Simulation summary

When interstitial Si in 4H-SiC [P63mc] (net spin 1 μB at charge -1 and 0 μB at charge -2) is calculated with HSE06 (remark: one charge is never the lowest (negative U)), the mass-weighted displacement ΔQ between charge states -1 and -2 is 1.42 amu^½ Å and the maximum ionic displacement between the -1 and -2 charge states is 0.18 angstrom. We ran r2SCAN on a Cd$_{\mathrm{Hf}}$ center in monoclinic hafnium dioxide (net spin 2 μB at charge +2 and 1 μB at charge +1) (remark: the same atoms are lower as another defect; one charge would lose its carrier to a band; depends on the cell's size) and found that its mass-weighted displacement ΔQ between charge states +2 and +1 is 0.66 amu^½ Å and its maximum ionic displacement between the +2 and +1 charge states is 0.02 angstrom. We ran DD-r2SCAN on a Pt$_{\mathrm{Si}}$ center in β-trisilicon tetranitride (net spin 0 μB at charge 0 and 1 μB at charge -1) and found that its mass-weighted displacement ΔQ between charge states 0 and -1 is 3.28 amu^½ Å and its maximum ionic displacement between the 0 and -1 charge states is 0.27 angstrom. When a F$_{\mathrm{i}}$ center in indium gallium zinc oxide [P2/m, no. 10] (with its cations ordered, net spin 2 μB at charge +1 and 1 μB at charge 0, in a metastable form at charge 0) is calculated with HISS (remark: the same atoms are lower as another defect), the mass-weighted displacement ΔQ between charge states +1 and 0 is 4.94 amu^½ Å and the maximum ionic displacement between the +1 and 0 charge states is 0.57 angstrom. We ran DD-r2SCAN on P on Al's site in α-Al2O3 [R-3c] (net spin 0 μB at charge 0 and 1 μB at charge -1) and found that its mass-weighted displacement ΔQ between charge states 0 and -1 is 4.08 amu^½ Å and its maximum ionic displacement between the 0 and -1 charge states is 0.57 angstrom. When As on N's site in wurtzite GaN [P63mc] (net spin 1 μB at charge +1 and 0 μB at charge 0) is calculated with HISS, the mass-weighted displacement ΔQ between charge states +1 and 0 is 1.49 amu^½ Å and the maximum ionic displacement between the +1 and 0 charge states is 0.10 angstrom. When an As$_{\mathrm{O}}$ center in alpha-quartz silicon dioxide (net spin 0 μB at charge +3 and 1 μB at charge +2) is calculated with HSE06 (remark: it has rearranged away from the named sites; an unsure charge correction; a lower state was found), the mass-weighted displacement ΔQ between charge states +3 and +2 is 6.14 amu^½ Å and the maximum ionic displacement between the +3 and +2 charge states is 0.58 angstrom. We ran HSE06 on the Au$_{\mathrm{Si}}$–In$_{\mathrm{Si}}$ center in elemental silicon (net spin 1 μB at charge -1 and 0 μB at charge -2) and found that its mass-weighted displacement ΔQ between charge states -1 and -2 is 2.43 amu^½ Å and its maximum ionic displacement between the -1 and -2 charge states is 0.12 angstrom. We ran HISS on a Fe$_{\mathrm{Ge}}$ center in germanium (net spin 5 μB at charge -1 and 4 μB at charge -2) and found that its mass-weighted displacement ΔQ between charge states -1 and -2 is 0.84 amu^½ Å and its maximum ionic displacement between the -1 and -2 charge states is 0.02 angstrom. When interstitial-type O defect near the boundary of non-crystalline Al$_2$O$_3$ on non-crystalline InGaZnO$_4$ (5.3 Å into the amorphous InGaZnO4 from interface 2, bonded to 1 Ga + 1 O + 1 Zn at charge +2, bonded to 1 Ga + 2 In at charge -2) is calculated with HSE06 (remark: one site in one model; the defect moves or rebonds away from this site; its depth differs with its charge; this method missed its lab check; includes rebonding), the mass-weighted displacement ΔQ between charge states +2 and +1 is 16.8 amu^½ Å. We ran r2SCAN on Co on Al's site in zinc-blende AlAs [F-43m] (net spin 2 μB at charge 0 and 3 μB at charge -1) and found that its mass-weighted displacement ΔQ between charge states 0 and -1 is 1.50 amu^½ Å and its maximum ionic displacement between the 0 and -1 charge states is 0.05 angstrom. We ran HSE06 on a Mo$_{\mathrm{In}}$ center in bixbyite indium sesquioxide [Ia-3, no. 206] (on the In site with 6 O neighbours at a mean 2.19 Å, net spin 0 μB at charge +3 and 1 μB at charge +2) and found that its mass-weighted displacement ΔQ between charge states +3 and +2 is 1.85 amu^½ Å and its maximum ionic displacement between the +3 and +2 charge states is 0.10 angstrom. We ran HSE06 on near-interface V_O in a HfO$_2$/SiO$_2$/Si(110) heterostructure (0.6 Å into the amorphous SiO2 from interface 2, the first interface of SiO2 with HfO2, at a site bonded to 2 Hf + 1 Si) (remark: one site in one model; not converged with the cell's size; this method missed its lab check; includes rebonding) and found that its mass-weighted displacement ΔQ between charge states +2 and 0 is 17.0 amu^½ Å. When a Zr$_{\mathrm{La}}$ center in hexagonal lanthanum(III) oxide [P-3m1, no. 164] (net spin 0 μB at charge +1 and 1 μB at charge 0, in a metastable form at charge +1) is calculated with DD-r2SCAN, the mass-weighted displacement ΔQ between charge states +1 and 0 is 2.85 amu^½ Å and the maximum ionic displacement between the +1 and 0 charge states is 0.15 angstrom. We ran HSE06 on interstitial-type H defect near the boundary of non-crystalline Hf$_{0.5}$Zr$_{0.5}$O$_2$ on non-crystalline SiO$_2$ (1.3 Å into the amorphous SiO2 from interface 1, bonded to 1 O at charge +1, bonded to 1 Si at charge -1) (remark: one site in one model; its depth differs with its charge; this method missed its lab check; includes rebonding) and found that its mass-weighted displacement ΔQ between charge states +1 and -1 is 14.0 amu^½ Å. When W on Hf's site in HfZrO4 [Pc] (net spin 3 μB at charge -1 and 2 μB at charge -2) is calculated with DD-r2SCAN (remark: one charge is never the lowest (negative U)), the mass-weighted displacement ΔQ between charge states -1 and -2 is 3.80 amu^½ Å and the maximum ionic displacement between the -1 and -2 charge states is 0.25 angstrom. We ran HSE06 on the Be$_{\mathrm{Al}}$–V$_{\mathrm{Al}}$ center in aluminium nitride (net spin 1 μB at charge -1 and 0 μB at charge -2) (remark: the spin is unsure; may be a broken-symmetry spin state; the pair isn't bound at some charges) and found that its mass-weighted displacement ΔQ between charge states -1 and -2 is 1.00 amu^½ Å and its maximum ionic displacement between the -1 and -2 charge states is 0.09 angstrom. We ran HSE06 on V_O near the SiO$_2$/GaN interface on the polar faces of GaN (1.2 Å into the amorphous SiO2 from interface 1, the Ga face, (0001), of GaN against SiO2, at a site bonded to 1 Ga + 1 Si) (remark: one site in one model; this method missed its lab check; includes rebonding) and found that its mass-weighted displacement ΔQ between charge states +2 and 0 is 15.0 amu^½ Å. We ran DD-r2SCAN on a vacancy of O next to interstitial H in wurtzite ZnO [P63mc] (net spin 0 μB at charge +3 and 1 μB at charge +2, in a metastable form at charge +3) (remark: one charge is never the lowest (negative U); the pair isn't bound at some charges) and found that its mass-weighted displacement ΔQ between charge states +3 and +2 is 6.90 amu^½ Å and its maximum ionic displacement between the +3 and +2 charge states is 0.65 angstrom. We ran HSE06 on interstitial H near the interface of amorphous Al2O3 on amorphous InGaZn4O7 (4.0 Å into the amorphous Al2O3 from interface 1, bonded to 1 O at charge +1, bonded to 2 Al at charge -1) (remark: one site in one model; one charge is only metastable; this method missed its lab check; includes rebonding) and found that its mass-weighted displacement ΔQ between charge states +1 and -1 is 7.5 amu^½ Å. When a Re$_{\mathrm{Zr}}$ center in monoclinic zirconium oxide [P2$_1$/c, no. 14] (net spin 1 μB at charge +2 and 2 μB at charge +1) is calculated with HSE06, the mass-weighted displacement ΔQ between charge states +2 and +1 is 1.91 amu^½ Å and the maximum ionic displacement between the +2 and +1 charge states is 0.10 angstrom.